Crystal & System & Theory & Remark & Result \\
\hline
amorphous SiO$_{2}$ with 4.1 F atoms/nm² & Cl atom (bonded to Si of the surface) of reacted MoOCl4 (split into Cl3MoO (on O) and Cl (on Si)), coverage 0.69 per nm² & r²SCAN on r²SCAN+rVV10 geometries & one small patch, and a learned potential made the glass; the surface is metastable, as it has a lower form; other products may be lower & Bader charge of Cl (ground state) -0.75 e; Bader charge of Cl (with the core hole, counting its charge) 0.02 e; adsorbate's gain of Bader electrons with the core hole (which overstates the charge transfer) 0.18 \\
Al(NMe2)3 adsorbed on bare Rh(111) & coverage 1.01 per nm², intact & rev-vdW-DF2 & - & shortest bond from adsorbate Al to surface Rh 2.52 Å \\
gaseous tetramethylsilane (SiMe4) & C atom (bonded to 3 H and Si; one of 4 alike), isolated molecule & r²SCAN ΔSCF on r²SCAN+rVV10 geometries & - & core-level C 1s binding energy (from the vacuum level, calibrated to one measured line) 289.74 eV; core-level C 1s binding-energy shift (relative to C bonded to 4 H in gaseous CH4) -1.10 eV; initial-state part of the C 1s shift (relative to C bonded to 4 H in gaseous CH4) -0.25 eV; final-state (screening) part of the C 1s shift (relative to C bonded to 4 H in gaseous CH4) -0.85 eV \\
CH$_{3}$CHCH$_{2}$* dissociation to CH$_{3}$CCH$_{2}$* + H* over ε-TaN(10-11) with N termination & - & harmonic transition-state theory on r²SCAN+rVV10//rev-vdW-DF2 & the same calculation in rev-vdW-DF2 missed its lab check on barriers & log10 of the forward rate constant in s⁻¹ (200 °C) 4.8; log10 of the forward rate constant in s⁻¹ (300 °C) 6.3; log10 of the forward rate constant in s⁻¹ (400 °C) 7.4; log10 of the backward rate constant in s⁻¹ (300 °C, per site at unit coverages) 0.0; log10 of the reaction probability per collision from the gas (300 °C) 0.0 \\